PtNa$_2$C$_2$ [P$\bar{3}$m1] by DFT (LDA) (remark: doubtful: it includes the strain energy of another functional's geometry) => formation energy 0.03 eV atom⁻¹
Ga$_2$Se$_3$ (gallium(III) selenide) [R$\bar{3}$m] by DFT (LDA) => formation energy -0.45 eV atom⁻¹; vs observed: Ga2Se3 (phase not stated): formation enthalpy = -405.85 kJ/mol (298 K)
WTi [Pm$\bar{3}$m], +1% biaxial strain in the (001) plane, other dimensions held by PET-OMAD-S (machine-learned potential) (remark: without LO-TO splitting) => highest phonon wavenumber at q = 0 (without LO–TO splitting) 255 1/cm
3C-silicon carbide [F$\bar{4}$3m] by PBE0@PBE => calculated lowest direct bandgap 6.442 eV; vs observed: smallest direct gap = 6.0 eV (3C, 298 K)